Calculated properties

The reaction Al* + 3 F* + Al(CH3)3(g) → Al vacancy + AlF2(CH3)(g) + AlF(CH3)2(g) at a top Al atom (originally bonded to 3 O and 3 F) on fluorinated α-Al2O3(0001) with 15.3 F/nm² (1.37 nm² surface cell) was studied in RPBE//r2SCAN+rVV10 (remark: r2SCAN+rVV10 missed its lab check on which materials etch), where its total reaction energy per atom removed equals 2.02 eV.

The etch reaction SnF4(s) + pyridine(g) → SnF4(py)(g) (py = pyridine) of crystalline SnF4 (space group I4/mmm) was studied in HSE06-D3(BJ)//r2SCAN+rVV10 (remark: only r2SCAN+rVV10 has a lab check's verdict), where its total reaction energy per atom removed equals 0.41 eV.

The reaction Al* + 3 F* + 2 SiCl4(g) → Al vacancy + AlFCl2(g) + 2 SiFCl3(g) at a top Al atom (originally bonded to 5 F) on α-AlF3(11-20) surface (1.39 nm² surface cell) was studied in r2SCAN+rVV10 (remark: this method missed its lab check on which materials etch), where its total reaction energy per atom removed equals 3.63 eV.

The reaction Zr* + 4 F* + 2 NH3(g) → ZrF4(NH3)2(g) at the added Zr atom (originally bonded to 6 F) on β-ZrF4(100) with one added ZrF4 unit (1.54 nm² surface cell) was studied in RPBE//r2SCAN+rVV10 (remark: not checked against measurements), where its total reaction energy per atom removed equals -1.35 eV.

The etch reaction MgCl2(s) + C2H6(g) → MgCl(C2H5)(g) + HCl(g) of crystalline MgCl2 (space group R-3m) was studied in ωB97M-V//r2SCAN+rVV10 (remark: only r2SCAN+rVV10 has a lab check's verdict), where its total reaction energy per atom removed equals 5.04 eV.

The reaction Hf* + 4 F* + H(Me2amd)(g) → Hf vacancy + HfF3(Me2amd)(g) + HF(g) (Me2amd = N,N'-dimethylacetamidinate) at a top Hf atom (originally bonded to already come out onto the surface, 6.3 Å from its site, and has 6 F) on HfO2(-111) (monoclinic, fluorinated surface, 18.3 F/nm²) (rebuilt surface geometry, in-plane cell area 1.31 nm²) was studied in r2SCAN+rVV10 (remark: this method missed its lab check on which materials etch; the surface has many rebuilt forms, and lower ones may exist; the surface is metastable, as it has a lower form), where its total reaction energy per atom removed equals 3.05 eV.

The etch reaction SrF2(s) + Hacac(g) → SrF(acac)(g) + HF(g) of crystalline SrF2 (space group Fm-3m) was studied in r2SCAN+rVV10, where its total reaction energy per atom removed equals 4.14 eV.

Within HSE06-D3(BJ)//r2SCAN+rVV10, the reaction In* + 3 F* + pyridine(g) → In vacancy + InF3(py)(g) (py = pyridine) at a top In atom (originally bonded to 3 O and 3 F) on F-covered bixbyite In2O3(111) with 3.4 F atoms per nm² (1.78 nm² surface cell) (remark: not checked against measurements) is found to have a total reaction energy per atom removed of 4.56 eV.

The reaction Co* + 2 PF3(g) → Co(PF3)2(g) at the added Co atom (originally bonded to 3 Co) on Co(0001) with an adatom (1.31 nm² cell) was studied in rev-vdW-DF2//r2SCAN+rVV10 (remark: not checked against measurements), where its total reaction energy per atom removed equals 1.04 eV.

Within HSE06-D3(BJ)//r2SCAN+rVV10, the reaction Ga* + 3 F* + CH3CN(g) → Ga vacancy + GaF3(CH3CN)(g) at a top Ga atom (originally bonded to 3 F and 2 O) on fluorinated (010)-oriented beta-phase Ga2O3, fluorine areal density 11.6×10¹⁴ cm⁻² (1.37 nm² surface cell) (remark: not checked against measurements; the surface is metastable, as it has a lower form) is found to have a total reaction energy per atom removed of 3.15 eV.

Within ωB97M-V//r2SCAN+rVV10, the etch reaction GaF3(s) + HI(g) → GaF2I(g) + HF(g) of crystalline GaF3 (space group R-3c) (remark: only r2SCAN+rVV10 has a lab check's verdict) is found to have a total reaction energy per atom removed of 2.11 eV.

Within RPBE//r2SCAN+rVV10, the reaction In* + 3 F* + 3 CH4(g) → In vacancy + In(CH3)3(g) + 3 HF(g) at a top In atom (originally bonded to 6 F) on InF3 surface with (01-12) orientation (1.17 nm² surface cell) (remark: r2SCAN+rVV10 missed its lab check on which materials etch) is found to have a total reaction energy per atom removed of 5.97 eV.

The reaction La* + 3 F* + pyridine(g) → La vacancy + LaF3(py)(g) (py = pyridine) at a top La atom (originally bonded to 9 F) on LaF3(0001) (1.33 nm² cell) was studied in rev-vdW-DF2//r2SCAN+rVV10 (remark: not checked against measurements), where its total reaction energy per atom removed equals 4.29 eV.

The etch reaction NiCl2(s) + HCOOH(g) → NiCl(HCOO)(g) + HCl(g) of crystalline NiCl2 (space group R-3m) was studied in ωB97M-V//r2SCAN+rVV10 (remark: only r2SCAN+rVV10 has a lab check's verdict), where its total reaction energy per atom removed equals 2.81 eV.

Within HSE06-D3(BJ)//r2SCAN+rVV10, the reaction Ti* + 4 F* + 2 SiCl4(g) → Ti vacancy + TiF2Cl2(g) + 2 SiFCl3(g) at a top Ti atom (originally bonded to 4 O and 2 F) on fluorinated anatase TiO2(101) with an F coverage of 10.3 nm⁻² (1.16 nm² surface cell) (remark: r2SCAN+rVV10 missed its lab check on which materials etch) is found to have a total reaction energy per atom removed of 3.12 eV.

The etch reaction Rh(s) + 2 Hacac(g) → Rh(acac)2(g) + H2(g) of bulk Rh (space group Fm-3m) was studied in RPBE//r2SCAN+rVV10 (remark: only r2SCAN+rVV10 has a lab check's verdict), where its total reaction energy per atom removed equals 1.87 eV.

The reaction Cd* + 2 F* + 2 Hhfac(g) → Cd vacancy + Cd(hfac)2(g) + 2 HF(g) at a top Cd atom (originally bonded to 7 F) on CdF2(111) (1.50 nm² cell) was studied in ωB97M-V//r2SCAN+rVV10 (remark: r2SCAN+rVV10 missed its lab check on which materials etch), where its total reaction energy per atom removed equals 3.48 eV.

The reaction Zn* + 2 F* + 2 CH3CN(g) → Zn vacancy + ZnF2(CH3CN)2(g) at a top Zn atom (originally bonded to 4 F and 1 O) on fluorinated wz-ZnO(10-10), 11.9 F nm⁻² (1.34 nm² surface cell) was studied in rev-vdW-DF2//r2SCAN+rVV10 (remark: not checked against measurements; the surface is metastable, as it has a lower form), where its total reaction energy per atom removed equals 1.27 eV.

The reaction Cr* + 3 Hacac(g) → Cr vacancy holding 3 H + Cr(acac)3(g) at a top Cr atom (originally bonded to 5 O) on clean Cr2O3(01-12) surface (1.32 nm² surface cell) was studied in HSE06-D3(BJ)//r2SCAN+rVV10 (remark: r2SCAN+rVV10 missed its lab check on which materials etch), where its total reaction energy per atom removed equals -2.01 eV.

The etch reaction CuCl2(s) + 2 Hhfac(g) → Cu(hfac)2(g) + 2 HCl(g) of crystalline CuCl2 (space group C2/m) was studied in rev-vdW-DF2//r2SCAN+rVV10 (remark: only r2SCAN+rVV10 has a lab check's verdict), where its total reaction energy per atom removed equals 1.25 eV.

The reaction Zn* + 2 Cl* + 2 HCOOH(g) → Zn vacancy + Zn(HCOO)2(g) + 2 HCl(g) at a top Zn atom (originally bonded to 4 Cl) on δ-ZnCl2(100) surface (1.82 nm² surface cell) was studied in rev-vdW-DF2//r2SCAN+rVV10 (remark: r2SCAN+rVV10 missed its lab check on which materials etch), where its total reaction energy per atom removed equals 3.09 eV.

Within ωB97M-V//r2SCAN+rVV10, the reaction Hf* + 4 F* + NH3(g) → Hf vacancy + HfF4(NH3)(g) at a top Hf atom (originally bonded to 6 F) on HfF4(100) (1.52 nm² cell) (remark: not checked against measurements) is found to have a total reaction energy per atom removed of 2.57 eV.

Within r2SCAN+rVV10, the reaction Hf* + 4 F* + 2 CH4(g) → Hf vacancy + HfF2(CH3)2(g) + 2 HF(g) at a top Hf atom (originally bonded to 6 F) on glassy HfOF2 (1.39 nm² surface cell) (remark: this method missed its lab check on which materials etch; one site of one small amorphous model) is found to have a total reaction energy per atom removed of 7.65 eV.

The etch reaction MgO(s) + 2 CF3COOH(g) → Mg(CF3COO)2(g) + H2O(g) of crystalline MgO (space group Fm-3m) was studied in ωB97M-V//r2SCAN+rVV10 (remark: only r2SCAN+rVV10 has a lab check's verdict), where its total reaction energy per atom removed equals 1.00 eV.